Simulation summary

Within PBEsol+DMFT at 600 K, paramagnetic, perovskite CaO3Rh is found to have a m*/m_band (DMFT) of 1.6, a DMFT electronic specific heat coefficient per formula unit of 27.7 mJ/(mol K²), a largest instantaneous local magnetic moment along one axis from DMFT of 1.41 μB, a max. long-lived local moment m_z (DMFT, PM phase) of 0.5 μB and a paramagnetic DMFT band gap of 0.0 eV.
NaO4Pd3 (space group Pm-3n, No. 223) was studied in PBEsol+DMFT at 600 K, paramagnetic, where its m*/m_band (DMFT) equals 1.2, its DMFT electronic specific heat coefficient per formula unit equals 6.1 mJ/(mol K²), its largest instantaneous local magnetic moment along one axis from DMFT equals 1.00 μB, its max. long-lived local moment m_z (DMFT, PM phase) equals 0.1 μB and its paramagnetic DMFT band gap equals 0.0 eV.
Within PBEsol+DMFT at 600 K with a fixed double counting, paramagnetic, pyrite-type nickel disulfide (double counting: fixed, kelvin: 600) is found to have a m*/m_band (DMFT) of 1.9, a DMFT electronic specific heat coefficient per formula unit of 8.8 mJ/(mol K²), a max. long-lived local moment m_z (DMFT, PM phase) of 0.5 μB and a largest instantaneous local magnetic moment along one axis from DMFT of 1.14 μB.
Within PBEsol+DMFT at 600 K, paramagnetic, ClCo2ISe2 (space group Pmm2, No. 25) is found to have a m*/m_band (DMFT) of 1.4, a DMFT electronic specific heat coefficient per formula unit of 6.5 mJ/(mol K²), a largest instantaneous local magnetic moment along one axis from DMFT of 1.37 μB, a max. long-lived local moment m_z (DMFT, PM phase) of 0.2 μB and a paramagnetic DMFT band gap of 0.0 eV.